First-principles data

With PBE, we obtain for RhCo2 (P-3m1) a D(E) averaged from about 0.2 eV below to about 0.2 eV above EF of 1.040 states/eV per atom, a spin polarisation near the Fermi level of -7.69 % and a largest local magnetic moment (spin contribution) of 1.673 μB.

Calculations on InGaSc2N4 (P3m1) (at the lattice parameters of InGaAl2N4) with r2SCAN (remark: without LO-TO splitting) yield a top zone-centre optical mode of 815 cm^-1.

With r2SCAN, we obtain for antiperovskite Mn3GaC (Pm-3m) a calculated band gap of 0.00 eV.

Calculations on HfZrS4 (Pmmn) with PBE yield a theoretical density of 5.338 g cm⁻³, an average nearest-neighbour interatomic distance of 2.541 Å, a unit-cell edge length a of 4.393 Å, a b-axis length of 4.396 Å, a unit-cell parameter c of 12.82 Å and a ⟨d⟩ from the S site to its 2 NNs of 2.541 Å.

With PBE, we obtain for NbTa2 (P-3m1) a lowest ω_opt(Γ) (< 0 if imaginary) of 95.43 cm^-1.

Calculations on B2NAs (P-4m2) (+0.5% biaxial strain in the (110) plane) with PBEsol yield a strain energy per atom of 0.598 meV per atom and an average of the two in-plane principal stresses (tension taken as positive) of 2.196 GPa.

With PET-OMat-S (machine-learned potential), we obtain for PtCu4 (R-3m) a single-crystal elastic constant C44 of 49.81 GPa, a Hill-averaged Poisson ratio of 0.330, an isotropic aggregate VP of 4.563 km/s, a shear sound speed (polycrystalline) of 2.299 km/s and a Debye temperature ΘD from the average sound velocity of 327.9 K.

With PBE+D3(BJ), we obtain for HfZrSnTe6 (P3m1) a theoretical density of 7.200 g cm⁻³, an average nearest-neighbour interatomic distance of 2.904 Å, a unit-cell edge length a of 3.958 Å, a unit-cell parameter c of 19.61 Å and a ⟨d⟩ from the Te site to its 3 NNs of 2.904 Å.